First-principles data

According to HSE06 hybrid DFT, a Si vacancy near the interface of SiO2 on the (1-100) face of 4H-SiC (1.0 Å into 4H-SiC from interface 1, site bonded to 3 C + 1 O) (remark: one site in one model; the defect moves or rebonds away from this site) has a net magnetic moment (spin only) in charge state +3 of 1 μB, a R_min(C-C) across the vacancy (charge +3) of 1.33 Å and a largest Hirshfeld-projected spin on any one atom, an C atom, charge state +3 of 0.60 μB.

According to HSE06 hybrid DFT, near-interface P_Si in the SiO2/Si3N4 system (site in the amorphous SiO2 film, 0.9 Å off interface 2, bonds to 1 nitrogen and 3 oxygen) (remark: one site in one model) has a net magnetic moment (spin only) in charge state +1 of 0.00 μB, a shortest bond length of the P atom, to O, charge state +1 of 1.540 Å and a Q(P) from IAO analysis, charge state +1 of 2.13 e.